Calculated properties

CdMg3O4 in Pm, neutral Cd vacancy, 32-atom cell, from the pure elements by MACE-MPA-0 (machine-learned potential) -> defect formation energy 3.54 eV
CrB in Cmcm, neutral H interstitial, 24-atom cell, Cr-rich by LDA (remark: doubtful: it includes the strain energy of another functional's geometry) -> defect formation energy 0.61 eV
2H-SiC in P6_3mc, neutral C-on-Si antisite defect (C_Si), 48-atom cell, C-rich by PET-OMat-S (machine-learned potential) -> defect formation energy 2.87 eV
BaCdAlSi2 in P3m1, neutral Si vacancy (next to 1 Al and 3 Cd), 30-atom cell, from the pure elements by GGA-PBE -> defect formation energy -0.11 eV
ordered Ga0.2Al0.8N in R3m, neutral Al-on-Ga antisite defect (Al_Ga), 40-atom cell, from the pure elements by r2SCAN+rVV10 (remark: doubtful: it includes the strain energy of another functional's geometry) -> defect formation energy -2.00 eV
GaAl5N6 in Cm, neutral Al vacancy (V_Al) (site 5 of 5), 36-atom cell, from the pure elements by PBE+D3(BJ) (remark: doubtful: it includes the strain energy of another functional's geometry) -> defect formation energy 9.49 eV
HgZn3S4 in P-4m2, neutral Hg-on-Zn antisite (site 1 of 2), under +1.2% of biaxial strain in the (001) plane (on the ordered crystal's own axes), 32-atom cell, from the pure elements by PET-OMat-S (machine-learned potential) -> defect formation energy 1.56 eV
rock salt PbTe in Fm-3m, neutral interstitial O (O_i), 32-atom cell, Pb-rich by r²SCAN (remark: doubtful: it includes the strain energy of another functional's geometry) -> defect formation energy -0.50 eV
CuZnS2 in P3m1, neutral Cu-on-Zn antisite defect (Cu_Zn), under +2% of biaxial strain in the (0001) plane, 36-atom cell, from the pure elements by GGA-PBEsol -> defect formation energy 1.31 eV
ordered AlP0.5As0.5 in P-4m2, neutral As-on-Al antisite defect (As_Al), 32-atom cell, from the pure elements by PET-OMAD-S (machine-learned potential) -> defect formation energy 2.23 eV
ordered Cs2Hg0.5Cd0.5Te in R-3m, neutral Te vacancy (V_Te), under -2% of biaxial strain in the (0001) plane ({111} on the underlying cubic axes), 32-atom cell, from the pure elements by rev-vdW-DF2 (remark: doubtful: it includes the strain energy of another functional's geometry) -> defect formation energy 3.11 eV
GaAl3O6 in R-3, neutral Al vacancy (site 1 of 2), 40-atom cell, from the pure elements by GGA-PBE -> defect formation energy 12.10 eV
YSc5N6 in C2/m, neutral N vacancy (V_N) (next to 6 Sc), 36-atom cell, from the pure elements by LDA -> defect formation energy 3.83 eV
romarchite (SnO), neutral Sn vacancy (V_Sn), 32-atom cell, O-rich by r2SCAN+rVV10 -> defect formation energy -0.99 eV
GeSi3O8 in C2, neutral F interstitial, 24-atom cell, from the pure elements by PBE+D3 (remark: doubtful: it includes the strain energy of another functional's geometry) -> defect formation energy 0.10 eV
Cu3CdAl8 in Cmmm, neutral Al vacancy (V_Al) (next to 6 Al, 1 Cd and 3 Cu), 24-atom cell, from the pure elements by GGA-PBE (remark: doubtful: it includes the strain energy of another functional's geometry) -> defect formation energy 0.52 eV
GeSb2SeTe3, neutral Te vacancy (V_Te) (next to 3 Ge and 3 Sb) in a sheet, 28-atom cell, from the pure elements by r²SCAN (remark: doubtful: it includes the strain energy of another functional's geometry) -> defect formation energy 1.62 eV
HfSnTe4 in I-4, neutral Hf vacancy (V_Hf), under -1.2% of biaxial strain in the (001) plane, 30-atom cell, from the pure elements by GGA-PBE -> defect formation energy 2.09 eV
willemite-II Si3N4, neutral Si vacancy (V_Si), 28-atom cell, N-rich by PBE+D3(BJ) (remark: doubtful: it includes the strain energy of another functional's geometry) -> defect formation energy 7.51 eV
Na2H6SeSO10 in P1, neutral interstitial S (S_i), 40-atom cell, from the pure elements by LDA (remark: doubtful: it includes the strain energy of another functional's geometry) -> defect formation energy -0.21 eV
sillimanite (Al2SiO5), neutral Si vacancy (V_Si), 32-atom cell, from the pure elements by revPBE (remark: doubtful: it includes the strain energy of another functional's geometry) -> defect formation energy 13.84 eV
ordered Ni2Ge0.25Si0.75 in Pm, neutral Ni vacancy (V_Ni) (site 6 of 8), 24-atom cell, from the pure elements by GGA-PBE (remark: doubtful: it includes the strain energy of another functional's geometry) -> defect formation energy 0.60 eV
ordered SnPtS3.5Se0.5 in P3m1, neutral Sn vacancy (V_Sn) (next to 6 S), 36-atom cell, from the pure elements by PET-OMat-S+D3(BJ) (machine-learned potential) -> defect formation energy 5.02 eV
ordered Hf0.5Zr0.5O2 in Pban, neutral Zr vacancy (V_Zr), 24-atom cell, from the pure elements by MACE-MPA-0+D3(BJ) (machine-learned potential) -> defect formation energy 16.06 eV